compound; symmetry; case; theory; result; measured
SrPtGe3; I4mm, tetragonal; (100) surface; r2SCAN; work function 3.92 eV; -
arsenopyrite-type FeSbS; -; -; r2SCAN; magnetic moment 0.00 μB/atom; -
Ca2CdZnS4; I-42m; -; r2SCAN; volume 26.3 Å³/atom; -
AgCrHfS4; Imma, orthorhombic; (001) surface; r2SCAN; ionization potential 5.84 eV; -
Sr8Mn3N8; C2/m, monoclinic; neutral V_N, nitrogen chemical potential at its upper limit; r2SCAN; formation energy 2.13 eV; -
tetrapalladium sulfide (Pd4S); P-421c, tetragonal; (112) surface; the study of adsorption in HSE06 (starting from r2SCAN's structures); adsorption energy of H by HSE06 -0.67 eV; -
Na4OBr2; I4/mmm, tetragonal; -; HSE06; theoretical band gap 3.47 eV; -
Y4Co4Ga; C2/m, monoclinic; temperature: 2400; PET-OMat, by classical dynamics at 300 K; linear thermal expansion at 300 K in dynamics under a universal potential 11.7 10⁻⁶/K; -
AgIr(SO4)2; C2/m, monoclinic; -; HSE06; formation energy -1.06 eV/atom; -
Fe2Si; P-3m1; -; r2SCAN; "density 7.35 g/cm³; energy above competing phases 28 meV/atom; cohesive energy 4.87 eV/atom; states at Fermi level 0.27 per eV per atom"; Fe2Si (phase not stated): density 7 g/cm³
Pd4GaSi; Pmc21, orthorhombic; (120) surface; r2SCAN; work function 4.65 eV; -
Sc2Mn3Si; P63/mmc, hexagonal; -; r2SCAN; surface energy of the lowest termination of the easiest face 1.34 J/m²; -
zirconium monoarsenide (ZrAs); P213, cubic; -; r2SCAN; magnetic moment 0.00 μB/atom; -
Th2S3-type titanium(III) oxide; Pnma, orthorhombic; -; the study of doping limits (r2SCAN, against HSE06's band edges); "n-type doping limit below the conduction-band bottom -0.83 eV; p-type doping limit above the valence-band top -1.24 eV"; -
Hf2NbIn; Cmcm; -; r2SCAN; "density 11.37 g/cm³; energy above competing phases 19 meV/atom; cohesive energy 5.55 eV/atom; states at Fermi level 0.83 per eV per atom"; -
Sc3AsTe3; P21/m, monoclinic; -; r2SCAN+rVV10; formation energy -1.44 eV/atom; -